Computed values

α-AlF3(01-12) with one extra AlF3 formula unit, reaction Al(dmae)3* → Al(dmae)3(g) (dmae = 2-dimethylaminoethoxide) at the added Al atom (originally bonded to 5 F), A = 1.92 nm² per surface cell by r2SCAN+rVV10 (remark: not checked against measurements) => desorption energy of the volatile etch product 5.18 eV
MnCl2(10-14), reaction Mn(CH3COO)2* → Mn vacancy + Mn(CH3COO)2(g) at a top Mn atom (originally bonded to 5 Cl), 1.58 nm² cell by RPBE//r2SCAN+rVV10 (remark: not checked against measurements) => desorption energy of the volatile etch product 0.33 eV
(111) BaF2, reaction Ba(NH3)* + 2 F* → Ba vacancy + BaF2(NH3)(g) at a top Ba atom (originally bonded to 7 F), A = 1.48 nm² per surface cell by r2SCAN+rVV10 (remark: not checked against measurements) => desorption energy of the volatile etch product 5.75 eV
GaF3(01-12) surface at a six-coordinate site, reaction GaBr2* + F* → Ga vacancy + GaFBr2(g) at a top Ga atom (originally bonded to 6 F), A = 2.01 nm² per surface cell by HSE06-D3(BJ)//r2SCAN+rVV10 (remark: not checked against measurements; a state may be metastable) => desorption energy of the volatile etch product 3.42 eV